{"compound": "Al2B4AsP3Sb2", "space_group": "Cm", "method": "DFT (r2SCAN)", "calculated band gap [eV]": 0.7}
{"compound": "Rh2TaMg", "space_group": "No. 123", "method": "HSEsol+SOC", "calculated band gap [eV]": 0.0}
{"compound": "In2HfCl2Br4", "space_group": "C2/m", "method": "DFT (r2SCAN)", "V/N [Å³/atom]": 31}
{"compound": "SrN (strontium mononitride)", "space_group": "No. 12", "system": "P_N center (6-fold site), 1 in 16", "method": "BEEF-vdW", "near-Fermi-level density of states (DOS, window half-width ≈ 0.4 eV) [states/eV per atom]": 0.497}
{"compound": "Pt6Ba2BSb", "space_group": "No. 166", "system": "neutral V_Ba center, 30-atom cell, from the pure elements", "method": "hybrid DFT (HSE06)", "remark": "doubtful: it includes the strain energy of another functional's geometry", "E_f [eV]": 3.8}
{"compound": "Ir5W4Ta", "space_group": "No. 123", "system": "(110) face, 3.9 Å film", "method": "DFT (r2SCAN)", "surface energy γ [J m⁻²]": 3.3}
{"compound": "Ti2ZrN4", "space_group": "No. 63", "method": "r2SCAN+D3(BJ)", "near-Fermi-level density of states (DOS, window half-width ≈ 0.4 eV) [states/eV per atom]": 0.074}
{"compound": "Sn4VS3Se7", "space_group": "No. 156", "system": "Bi_Sn center (site 2 of 4), 1 in 12", "method": "HSE06+D3(BJ)", "remark": "doubtful: it includes the strain energy of another functional's geometry", "substitution energy E_sub [eV]": 1.4}
{"compound": "MgGaAs", "space_group": "C2", "system": "(001) surface, 15.0 Å film", "method": "HISS+SOC", "remark": "doubtful: it includes the strain energy of another functional's geometry", "surface energy γ [J m⁻²]": 0.3}
{"compound": "ZnY6Te3S2", "space_group": "No. 12", "system": "neutral Te_i center, 36-atom cell", "method": "HISS", "remark": "doubtful: a label or description may not fit the structure that was computed", "near-Fermi-level density of states (DOS, window half-width ≈ 0.4 eV) [states/eV per atom]": 0.351}
{"compound": "Al4InAs3Sb2", "space_group": "No. 5", "method": "DFT-PBEsol", "remark": "without LO-TO splitting", "highest optical phonon frequency at Γ [cm-1]": 340}
{"compound": "CdPb2S3", "space_group": "No. 71", "system": "(001) face, 18.2 Å film", "method": "DFT-PBEsol", "electron affinity (EA) [eV]": 3.8}
{"compound": "Ag2CaGeF8", "space_group": "No. 65", "system": "(010) face, 11.4 Å film", "method": "PBEsol+D3", "remark": "doubtful: it includes the strain energy of another functional's geometry", "surface energy γ [J m⁻²]": 0.2}
{"compound": "WTa2S5Se", "space_group": "No. 8", "system": "ultrathin sheet, 1 layer", "method": "HSE06+D3(BJ)", "near-Fermi-level density of states (DOS, window half-width ≈ 0.2 eV) [states/eV per atom]": 0.441}
{"compound": "FrY2F7", "space_group": "Cmmm", "system": "neutral Fr interstitial, 30-atom cell", "method": "DFT-PBEsol", "largest displacement magnitude among host-lattice atoms [Å]": 0.984}
{"compound": "SC16 GaAs", "space_group": "Pa-3", "system": "Ca substituting for Ga, 1 in 16", "method": "PET-MAD-S 1.6 (machine-learned potential)", "substitution energy E_sub [eV]": -0.8}